We ran DD-PBE0 on HSE06 geometries on the Ge–C complex (Ge_Zr–C_O) in monoclinic ZrO2 in P2_1/c (charge -1, spin 1/2, on the O site with 4 Zr at a mean 2.21 Å, about C1 symmetry, nucleus: Zr with 6 O at 2.07 to 2.29 Å and 1 C at 2.50 Å, 2.5 Å from the atom with the most spin) (remark: this charge is never the stable one) and found that its quadrupolar coupling constant of ⁹¹Zr is -27.1 MHz and its ∫(ρ↑ − ρ↓) dV over the atom's Voronoi cell is 0.012 electrons.